Within ωB97X-D3(BJ), gaseous MnO2F (name: fluorodioxomanganese) (remark: a ground state's spin is unsure) is found to have a center–ligand internuclear distance R(Mn–O) of 1.542 Å, a Mn–F distance of 1.730 Å, a F–Mn–O angle of 119 degrees and an O–Mn–O interatomic angle of 123 degrees.